Computed values

Q: What does DFT-r2SCAN give for P_{C}–Mg_{Si} in 4H-silicon carbide (No. 186) (on the quasi-cubic site of C and the quasi-cubic site of Si, net spin 1 μB at charge 0 and 0 μB at charge -1) (remark: such energies were too low in their lab check)?
A: The vertical transition energy for radiative electron capture, initial charge state 0 is 1.70 eV, the Franck-Condon photoionization energy for electron release from charge -1 is 2.23 eV, the vertical photoluminescence energy for hole capture at charge -1 is 0.38 eV and the optical ionization energy (vertical) for hole detrapping from charge 0 is 0.91 eV.